Within BEEF-vdW against the same mixture, Ti7Hf3Sc2N12 (P4/mmm, tetragonal) (compare: mixture) is found to have a BEEF-vdW energy relative to the mixture of competing phases of 47 meV atom⁻¹.
Within BEEF-vdW against the same mixture, Ti2B2C (R-3m) (compare: mixture) is found to have a BEEF-vdW energy relative to the mixture of competing phases of 6 meV atom⁻¹.
Ba2C6As (P-3m1, trigonal) (compare: mixture) was studied in BEEF-vdW against the same mixture, where its BEEF-vdW energy relative to the mixture of competing phases equals 3 meV atom⁻¹.
Sn4Sr (Cmcm, orthorhombic) (compare: mixture) was studied in BEEF-vdW against the same mixture, where its BEEF-vdW energy relative to the mixture of competing phases equals 0.0 meV atom⁻¹.